{"formula": "the gas-phase dissociative electron attachment e⁻ + AlMe2(NHMe) → AlMe(NHMe) + CH3⁻", "xc": "CCSD(T)//ωB97X-D3(BJ)", "remark": "not checked against measurements", "thermodynamic energy threshold E_thr at 0 K [eV]": 3.51}
{"formula": "F⁺ fragment ion production via e⁻ + OsF3 → OsF2 + F⁺ + 2e⁻ in the gas phase", "xc": "B2GP-PLYP-D3(BJ)//ωB97X-D3(BJ)", "remark": "not checked against measurements", "thermodynamic energy threshold E_thr at 0 K [eV]": 21.10}
{"formula": "the gas-phase ion-pair formation e⁻ + WO2(OH)(OtBu) → WO2(OH)⁻ + OtBu⁺ (rearranged) + e⁻", "xc": "B2GP-PLYP-D3(BJ)//ωB97X-D3(BJ)", "remark": "not checked against measurements", "thermodynamic energy threshold E_thr at 0 K [eV]": 8.74}
{"formula": "gas-phase ion-pair formation e⁻ + GeMeF3 → GeMeF2⁺ + F⁻ + e⁻", "xc": "B2GP-PLYP-D3(BJ)//ωB97X-D3(BJ)", "remark": "not checked against measurements", "thermodynamic energy threshold E_thr at 0 K [eV]": 10.41}
{"formula": "gas-phase ion-pair formation e⁻ + MoCl4(NEt2) → MoCl3(NEt2)⁺ + Cl⁻ + e⁻", "xc": "PBE0-D3(BJ)//ωB97X-D3(BJ)", "remark": "not checked against measurements", "thermodynamic energy threshold E_thr at 0 K [eV]": 6.17}
{"formula": "gas-phase negative ion formation via e⁻ + PHBr → PH + Br⁻", "xc": "ωB97M-V//ωB97X-D3(BJ)", "remark": "not checked against measurements", "thermodynamic energy threshold E_thr at 0 K [eV]": -0.50}
{"formula": "electron-induced heterolytic cleavage YCl3(NH3) → YCl2(NH3)⁺ + Cl⁻ in the gas phase", "xc": "B2GP-PLYP-D3(BJ)//ωB97X-D3(BJ)", "remark": "not checked against measurements", "thermodynamic energy threshold E_thr at 0 K [eV]": 7.78}
{"formula": "the gas-phase dissociative ionization e⁻ + RuMe → Ru⁺ + CH3 + 2 e⁻", "xc": "CCSD(T)//ωB97X-D3(BJ)", "remark": "not checked against measurements; an atom's spin-orbit lowering may be too small", "thermodynamic energy threshold E_thr at 0 K [eV]": 9.44}